{"compound": "K2PaV2O7", "space_group": "C2/m", "method": "r2SCAN+U", "m*_DOS (electrons) [m_0]": 3.5, "effective DOS N_c (T = 300 K) [cm⁻³]": 1.7e+20, "energy difference from the first conduction band to the next with the same spin [eV]": 0.50, "energy separation to the opposite-spin conduction band minimum [eV]": 0.76, "effective hole mass [m_0]": 2.3, "valence-band density-of-states effective mass [m_0]": 2.3}
{"compound": "F4 Fr2 O2 Os1", "space_group": "#12", "method": "r2SCAN", "m*_DOS (electrons) [m_0]": 9.8, "effective DOS N_c (T = 300 K) [cm⁻³]": 7.7e+20, "gap to the next-higher conduction band [eV]": 0.06, "effective hole mass [m_0]": 38, "valence-band density-of-states effective mass [m_0]": 31, "effective density of states in the valence band at room temperature [cm⁻³]": 4.3e+21}
{"compound": "B2 Mo1 O6 Sr1", "space_group": "#148", "method": "r2SCAN+U", "m*_DOS (electrons) [m_0]": 1.8, "effective DOS N_c (T = 300 K) [cm⁻³]": 5.8e+19, "energy difference from the first conduction band to the next with the same spin [eV]": 3.34, "energy separation to the opposite-spin conduction band minimum [eV]": 1.22, "effective hole mass [m_0]": 5.9, "valence-band density-of-states effective mass [m_0]": 11}
{"compound": "K5HBr4", "space_group": "I4/mmm", "method": "r2SCAN+rVV10", "m*_DOS (electrons) [m_0]": 0.44, "effective DOS N_c (T = 300 K) [cm⁻³]": 7.4e+18, "gap to the next-higher conduction band [eV]": 0.53, "effective hole mass [m_0]": 9.7, "valence-band density-of-states effective mass [m_0]": 10, "effective density of states in the valence band at room temperature [cm⁻³]": 8e+20}
{"compound": "Bi2 Rb3 S6 Y1", "space_group": "#12", "method": "r2SCAN+rVV10", "m*_DOS (electrons) [m_0]": 0.94, "effective DOS N_c (T = 300 K) [cm⁻³]": 2.3e+19, "gap to the next-higher conduction band [eV]": 1.00, "effective hole mass [m_0]": 1.2, "valence-band density-of-states effective mass [m_0]": 4.6, "effective density of states in the valence band at room temperature [cm⁻³]": 2.5e+20}
{"compound": "Ag3 F6 Sr1", "space_group": "#65", "method": "r2SCAN", "m*_DOS (electrons) [m_0]": 21, "effective DOS N_c (T = 300 K) [cm⁻³]": 2.3e+21, "energy difference from the first conduction band to the next with the same spin [eV]": 1.55, "effective hole mass [m_0]": 7.9, "valence-band density-of-states effective mass [m_0]": 8.1, "effective density of states in the valence band at room temperature [cm⁻³]": 5.8e+20}
{"compound": "Rb2SiOS2", "space_group": "C2/m", "method": "r2SCAN+rVV10", "m*_DOS (electrons) [m_0]": 0.39, "effective DOS N_c (T = 300 K) [cm⁻³]": 6.2e+18, "gap to the next-higher conduction band [eV]": 0.97, "effective hole mass [m_0]": 7.7, "valence-band density-of-states effective mass [m_0]": 11, "effective density of states in the valence band at room temperature [cm⁻³]": 9.4e+20}
{"compound": "Ca2 O9 Si3 Sr1", "space_group": "#2", "method": "r2SCAN", "m*_DOS (electrons) [m_0]": 0.47, "effective DOS N_c (T = 300 K) [cm⁻³]": 8e+18, "gap to the next-higher conduction band [eV]": 1.44, "effective hole mass [m_0]": 3.2, "valence-band density-of-states effective mass [m_0]": 8.1, "effective density of states in the valence band at room temperature [cm⁻³]": 5.8e+20}